AlTi3C2 (P6_3/mmc), Li at the Al position (Li_{Al}), sublattice concentration 1/8
functional: hybrid DFT (HSE06)
remark: doubtful: it includes the strain energy of another functional's geometry
substitution energy: 1.89 eV